We ran PBE0-D3(BJ)//ωB97X-D3(BJ) on the gas-phase dissociative electron attachment e⁻ + CuF(dmap) → Cu(dmap)⁻ + F (dmap: 1-dimethylamino-2-propoxo) (remark: not checked against measurements) and found that its thermochemical threshold at 0 K is 4.05 eV.

We ran r2SCAN on r2SCAN+rVV10 geometries on a surface N atom (bonded to 2 Si, and to C of the adsorbate; 2.5 Å below the adsorbate-free surface's top heavy atom) beside reacted C2H4 (inserted into a surface Si-N bond) on amorphous Si3N4 surface with 4.3 NH2 and 4.3 NH groups per nm² (surface coverage 0.86 nm⁻²) (remark: one small patch, and a learned potential made the glass; the surface is metastable, as it has a lower form; other products may be lower) and found that its ground-state Bader charge of N is -1.91 e and its q_Bader(N) with the core hole (hole charge included) is -1.52 e.

We ran HSE06 on r2SCAN+rVV10 geometries on Sc,F-codoped polar orthorhombic ZrO2 (Pca2₁) with Sc on 12.5% of cation sites and F on 6.25% of anion sites (unstressed, one Zr28Sc4O60F4 SQS, +P to −P along the lowest unconstrained path located, 32 f.u. switched) (remark: not checked against measurements) and found that its switching barrier E_b is 54.2 meV per formula unit.

We ran BEEF-vdW on rescaled rev-vdW-DF2 geometries on B in place of one Ti atom 2.2 Å below the TiN(100) surface (structural relaxation displaces boron from the site) (remark: the same calculation in rev-vdW-DF2 missed its lab check on pure metals; run without spin, though it may be magnetic; reference state: run without spin, though it may be magnetic) and found that its impurity segregation energy, E(this site) − E(same site type 4.2 Å deep) is 0.07 eV.